Computed values

When a single Zn atom adsorbed on Ir(111) is calculated with transition-state theory on RPBE with r2SCAN+rVV10's prefactor (remark: the same calculation in r2SCAN+rVV10 missed its lab check on barriers), the site-to-site jump frequency per path along the easiest direction at 25 °C is 3.8e+10 s⁻¹ and the site-to-site jump frequency per path along the easiest direction at 100 °C is 8.5e+10 s⁻¹.